Simulation summary

PBEsol with spin–orbit coupling predicts that Sc2MgIr4In (P4/mmm) has a ρ(300 K) of 7.9 uOhm cm.
DFT (r2SCAN) predicts that Heusler LuCu2In (Fm-3m, No. 225) has a ρ(300 K) of 14.0 uOhm cm.
DFT (r2SCAN) predicts that PrNiGe2 (Cmcm, No. 63) has a ρ(300 K) of 24.0 uOhm cm.
DFT (r2SCAN) gives Sc8N5 (R-3m, No. 166) a ρ(300 K) of 35.0 uOhm cm.
DFT (r2SCAN) gives rock salt ScSe a ρ(300 K) of 65.0 uOhm cm.
DFT (r2SCAN) predicts that B19 MoIr has a ρ(300 K) of 11.0 uOhm cm.
DFT (r2SCAN) predicts that SrPdGe3 (I4mm, No. 107) has a ρ(300 K) of 21.0 uOhm cm.
DFT (r2SCAN) predicts that CaBe13 (Fm-3c) has a ρ(300 K) of 16.0 uOhm cm.